Computed values

formula; space group; method; result
InPS; No. 198; r²SCAN; heat of formation -0.39 eV per atom
Ga4SiTe4(101); No. 82; r²SCAN; E_surf 0.49 J/m2